Computed values

* ZrIn2Cl6 (P-31m), 3 GPa: DFT-HSE06 calculated minimum direct energy gap 2.305 eV
* C19H14F6N2 (P-1), 0.5 GPa: r2SCAN+D3(BJ) (remark: doubtful: the cell isn't fully relaxed) harmonic average of the effective mass of holes over crystal directions 4.232 m₀
* NbGaBa2O6 (P4/mmm), -2.4% [100] uniaxial strain: DFT-r2SCAN V/N 13 Å^3/atom
* Al4Pt9Ni3 (Amm2): SevenNet-l3i5 (machine-learned potential) V/N 14 Å^3/atom
* C4Te6 (P21/c): HSE06+D3(BJ) calculated energy band gap 0.9 eV
* Al5Pt2Ir3 (P4/mmm), -2% isotropic strain within the (001) plane: SCAN density of electronic states g(E) within roughly 0.2 eV on either side of the Fermi level 0.252 states/eV per atom
* Ge4Sn4S2Te5Se (P2/m), -1.5% biaxial strain in the (001) plane: DFT-PBEsol strain-induced change in total energy 3.149 meV per atom, average of the two in-plane principal stresses (tension taken as positive) -1.275 GPa
* ScSiGe (Cmcm): DFT-r2SCAN V/N 18 Å^3/atom